Calculations on monoclinic Ti$_2$IrGe$_2$(100) in C2/m, monoclinic (8.7 Å film) with HISS yield a DOS within ~0.2 eV of E$_F$ of 0.334 states/eV per atom. With GGA-PBEsol, we obtain for cubic HgPb$_3$Te$_4$ in Pm-3m, cubic an isotropic shear modulus μ (Hill approximation) of 20.93 GPa, a VRH Young's modulus of 54.48 GPa, a ν (Hill average) of 0.302, a polycrystalline longitudinal elastic wave velocity v$_l$ of 2.917 km/s, a speed of sound (shear waves, polycrystal) of 1.554 km/s and a Debye temperature Θ$_D$ from the average sound velocity of 162.9 K. With DFT-LDA, we obtain for orthorhombic HfTa$_5$W$_6$(001) in Immm, orthorhombic (6.8 Å film) a vacuum work function of 4.75 eV. Calculations on a neutral cesium interstitial in trigonal Cs$_2$NaVI$_6$ in P-3m1, trigonal (30-atom cell) with r2SCAN+D3(BJ)-ATM yield a DOS spin polarization near E$_F$ of 99.35 %, a net spin magnetic moment per cell of 7 Bohr magnetons and a largest local magnetic moment (spin contribution) of 2.348 Bohr magnetons. Calculations on trigonal AlGaN$_2$(11-20) in P3m1, trigonal (4.7 Å film) with r²SCAN yield a specific surface energy of 2.32 J m-2. Calculations on Fe4PdNi7 in Cmmm with GGA-PBEsol yield a total magnetic moment per atom of 1.24 μB per atom. With GGA-PBEsol, we obtain for palladium on the aluminum site in delafossite CuAlO$_2$ in R-3m, rhombohedral (1 in 13) (remark: doubtful) a theoretical largest E$_g$ near the Fermi energy of 0.721 eV. Calculations on C54 TiGe$_2$ in Fddd, orthorhombic with GGA-PBEsol yield a ΔH$_f$ of -0.53 eV/atom.